Simulation summary

When Ti at a Ni site of the [-111] Σ7 (321) symmetric tilt grain boundary in NiAl with the CsCl structure (Ni-site substitution at the loosest site, GB area per solute 0.92 nm²) is calculated with r2SCAN meta-GGA (remark: not checked against measurements), the energy change on moving the solute from a substitutional site in bulk NiAl to the segregation site is -1.19 eV.
We ran r2SCAN meta-GGA on Si substituting for Ni at the metastable form of the coincidence interface of NiAl(110) with N-terminated wurtzite AlN(000-1) (substituting on the most open Ni site, one solute atom per 0.93 nm², matched at 8:11 surface cells, rotated by 12.4°, AlN strained by 3.7% and -2.7%) (remark: not checked against measurements; an idealized interface, with no sites tried inside the AlN; the clean interface may be only metastable) and found that its energy change on moving the solute from a substitutional site in bulk NiAl to the segregation site is -2.69 eV.
When Co substituting for Ni at the coincidence interface of NiAl(110) with O-terminated α-quartz SiO2(0001) (substituting on the most compressed Ni site, one solute atom per 1.74 nm², matched at 15:8 surface cells, rotated by 30°, SiO2 strained by 2.9% and 0.8%) is calculated with r2SCAN meta-GGA (remark: not checked against measurements; an idealized interface, with no sites tried inside the SiO2; the partner has distorted), the energy change on moving the solute from a substitutional site in bulk NiAl to the segregation site is -0.11 eV.